Relaxed structures from a DFT study of Sr on Ga's site in GaAlAs2 (P-4m2)

They can include metastable forms and reference structures, such as a clean host or a free molecule. Learned potentials proposed many of the starting structures, and made any amorphous part.

A periodic cell (Al12As24Ga11Sr, charge +1), relaxed in DD-RSH-CAM:
48
Lattice="-4.0142 -8.0284 -5.6691 4.0142 -8.0284 5.6691 -8.0284 4.0142 5.6691" pbc="T T T"
Al -5.936 -5.96 -2.808
As -5.951 -8.013 -1.465
As -1.976 -7.964 -1.413
As -6.037 -3.987 -1.384
As -1.975 -3.911 -1.371
As -1.972 -11.977 -1.32
Ga -4.03 -12.041 0.028
Ga -7.922 -7.995 -0.005
Ga -3.976 -8.026 0.004
Ga -8.071 -3.994 0.002
Ga -4.019 -3.99 0.014
As -0.065 -10.151 1.33
As -3.987 -10.024 1.413
As -7.971 -6.004 1.424
As -3.98 -6.009 1.413
As -3.935 -1.953 1.375
As 0.086 -14.063 1.537
As -8.012 -2.013 1.467
As 0.086 -2.392 1.72
As 0.096 -6.418 1.774
Al -2.011 -10.059 2.834
Al -5.979 -6.025 2.844
Al -5.967 -1.999 2.798
Al -5.933 -10.077 2.875
Al -9.901 -5.999 2.912
Al -2.074 -6.049 2.933
Al -2.006 -2.067 2.913
Al -9.981 -1.932 2.887
As 1.222 -7.825 3.53
As -6.049 -8.042 4.232
As -5.982 -3.998 4.224
As -5.91 -0.011 4.221
As -6.051 -12.042 4.272
As -2.21 -8.071 4.265
As -2.049 -4.048 4.314
Sr 3.302 -8.272 5.533
Ga -0.221 -7.96 5.629
Ga -7.995 -4.122 5.626
Ga -7.915 0.16 5.56
Ga -7.998 -8.175 5.707
Ga -4.135 -8.047 5.739
Ga -4.042 -4.041 5.721
As -3.988 -6.03 7.147
As 0.063 -6.029 7.099
As -3.876 -1.982 7.056
Al -6.1 -6.049 8.327
Al -1.937 -5.962 8.531
Al -5.792 -1.714 8.455

A periodic cell (Al12As24Ga11Sr, charge -1), relaxed in HSE06:
48
Lattice="-4.0142 -8.0284 -5.6691 4.0142 -8.0284 5.6691 -8.0284 4.0142 5.6691" pbc="T T T"
Al -1.98 -10.101 -2.779
Al -6.087 -5.957 -2.764
Al -1.94 -5.919 -2.735
As -1.983 -8.014 -1.475
As -2.001 -12.123 -1.424
As -6.016 -8.035 -1.45
As -6.04 -3.972 -1.351
As -1.935 -3.933 -1.353
Ga -3.983 -8.008 -0.056
Ga -8.032 -3.99 0.014
Ga -3.986 -4 -0.007
Sr 0.009 -15.724 0.189
As -3.977 -10.016 1.339
As -0.028 -9.971 1.316
As -8.044 -6.031 1.413
As -4.022 -6.022 1.399
As -0.036 -5.98 1.356
As -8.05 -1.983 1.428
As -4.001 -1.995 1.411
As 0.025 -2.162 1.616
As 0.012 -13.413 1.884
Al -5.963 -10.061 2.752
Al -1.998 -10.061 2.798
Al 1.943 -10.076 2.756
Al 1.944 -6.054 2.762
Al -6.032 -6.036 2.812
Al -2.015 -6.035 2.812
Al -6.015 -2 2.816
Al -2.013 -2.068 2.87
As -5.809 -12.067 4.046
As 1.827 -8.073 4.038
As -6.04 -8.066 4.199
As -2.065 -8.054 4.205
As -6.024 -4.018 4.212
As -6.012 0.005 4.231
As -2.049 -4.063 4.271
Ga -0.027 -8.067 5.567
Ga -8.043 -7.963 5.631
Ga -4.048 -8.034 5.638
Ga -8.031 -3.951 5.641
Ga -4.046 -4.046 5.684
Ga -0.003 -4.038 5.651
Ga -4.009 -0.011 5.656
Ga -7.989 0.069 5.706
As 0.033 -6.082 7.018
As -4.029 -6.058 7.085
As -4.02 -2.02 7.079
Al -1.956 -6.053 8.436

A periodic cell (Al12As24Ga11Sr, charge -1), relaxed in DD-RSH-CAM:
48
Lattice="-4.0142 -8.0284 -5.6691 4.0142 -8.0284 5.6691 -8.0284 4.0142 5.6691" pbc="T T T"
Al -1.979 -10.102 -2.779
Al -6.092 -5.962 -2.764
Al -1.938 -5.922 -2.735
As -6.016 -8.039 -1.457
As -1.983 -8.016 -1.481
As -2.003 -12.127 -1.43
As -6.047 -3.976 -1.355
As -1.934 -3.935 -1.356
Ga -3.983 -8.01 -0.057
Ga -8.043 -3.992 0.013
Ga -3.989 -4.002 -0.009
Sr 0.009 -15.693 0.211
As -3.977 -10.018 1.345
As -0.025 -9.969 1.32
As -8.044 -6.033 1.417
As -4.022 -6.024 1.404
As -0.034 -5.974 1.362
As -8.052 -1.985 1.431
As -4 -1.996 1.413
As 0.026 -2.142 1.613
As 0.01 -13.384 1.907
Al -5.965 -10.067 2.751
Al -1.996 -10.066 2.796
Al 1.946 -10.08 2.756
Al 1.946 -6.059 2.764
Al -6.032 -6.039 2.81
Al -2.014 -6.037 2.811
Al -6.015 -2.003 2.812
Al -2.012 -2.07 2.867
As 1.851 -8.078 4.043
As -5.834 -12.072 4.051
As -6.037 -8.07 4.189
As -2.06 -8.058 4.197
As -6.024 -4.02 4.204
As -6.012 0.002 4.223
As -2.048 -4.065 4.264
Ga -0.018 -8.07 5.563
Ga -8.04 -7.963 5.625
Ga -4.045 -8.036 5.634
Ga -8.029 -3.946 5.64
Ga -4.047 -4.047 5.683
Ga -0.003 -4.04 5.651
Ga -4.009 -0.013 5.654
Ga -7.985 0.08 5.706
As 0.032 -6.084 7.022
As -4.028 -6.061 7.088
As -4.021 -2.021 7.083
Al -1.959 -6.056 8.435
